Computed values

Calculations on Z-phase NbCrN (+1% uniaxial strain along [001]) with r2SCAN+SOC yield an average DOS within approximately ±0.2 eV of the Fermi level of 0.360 states/eV per atom, a strain energy per atom of 1.556 meV atom⁻¹ and a longitudinal stress in uniaxial tension (+) or compression (−) of 4.332 GPa.
With PBEsol, we obtain for hafnium titanium nickel germanide (HfTiNi2Ge4) [P4mm, tetragonal] (at 10 GPa) an average DOS within approximately ±0.2 eV of the Fermi level of 0.640 states/eV per atom.
With r²SCAN, we obtain for HfTiIn intermetallic [P4/nmm, tetragonal] (on the lattice of HfZrIn) an average DOS within approximately ±0.2 eV of the Fermi level of 0.957 states/eV per atom.
With MS-PBEl, we obtain for MgSc2Pd3 intermetallic [P4/mmm, tetragonal] (at 10 GPa) (remark: doubtful) an average DOS within approximately ±0.2 eV of the Fermi level of 0.449 states/eV per atom.
With r²SCAN, we obtain for TiNiCoAl intermetallic [F-43m, cubic] (at 8 GPa) an average DOS within approximately ±0.2 eV of the Fermi level of 0.849 states/eV per atom and an average Fermi velocity of 2.791 10⁵ m/s.
With r²SCAN, we obtain for BaScCu2Ge2 [P-3m1] (on the lattice of BaYCu2Ge2) an average DOS within approximately ±0.2 eV of the Fermi level of 0.402 states/eV per atom, a Drude ħω_p (rms average over x, y and z) of 3.114 eV, an ω_p (basal plane) of 3.389 eV, a Drude plasma frequency for light polarized along c of 2.473 eV, a ρ_0λ averaged over transport directions of 24.77 10⁻¹⁶ Ω m² and a resistivity–mean free path product in the basal plane of 22.16 10⁻¹⁶ Ω m².
Calculations on lanthanum platinum antimonide (LaPtSb) [I41md, tetragonal] with HSE06 yield an average DOS within approximately ±0.2 eV of the Fermi level of 0.397 states/eV per atom.
Calculations on nickel indium germanide (Ni2In2Ge) [P-3m1, trigonal] with HSE06 yield an average DOS within approximately ±0.2 eV of the Fermi level of 0.249 states/eV per atom.
With rVV10, we obtain for Au2Ga2S3Se [P3m1] (at 3 GPa) an average DOS within approximately ±0.2 eV of the Fermi level of 0.362 states/eV per atom.
With mBEEF, we obtain for CaAuZn2 intermetallic [R3m, rhombohedral] an average DOS within approximately ±0.2 eV of the Fermi level of 0.445 states/eV per atom and an average Fermi velocity of 7.254 10⁵ m/s.
With LDA, we obtain for Mo2Pd5Ir [Amm2] an average DOS within approximately ±0.2 eV of the Fermi level of 0.777 states/eV per atom.
With HSE06, we obtain for yttrium zinc silicide (YZn2Si) [Amm2, orthorhombic] an average DOS within approximately ±0.2 eV of the Fermi level of 0.260 states/eV per atom.
With optB88-vdW, we obtain for PtCoNi2Si2 [P4mm] an average DOS within approximately ±0.2 eV of the Fermi level of 0.553 states/eV per atom.
With r2SCAN+rVV10, we obtain for Pb4Ge3Si3 [Imm2, orthorhombic] an average DOS within approximately ±0.2 eV of the Fermi level of 0.126 states/eV per atom.
Calculations on MoPtNi2 intermetallic [I-4m2, tetragonal] with WC yield an average DOS within approximately ±0.2 eV of the Fermi level of 0.791 states/eV per atom and an average Fermi velocity of 3.039 10⁵ m/s.
With r²SCAN, we obtain for vanadium phosphide (VP2) [C2/m, monoclinic] an average DOS within approximately ±0.2 eV of the Fermi level of 0.127 states/eV per atom, a shear modulus (VRH average) of 130.1 GPa, a Hill Young's modulus E_H of 307.2 GPa, a Poisson's ratio (Voigt–Reuss–Hill average) of 0.180, a longitudinal acoustic velocity (polycrystalline average) of 8.529 km s⁻¹ and a polycrystalline shear wave velocity of 5.325 km s⁻¹.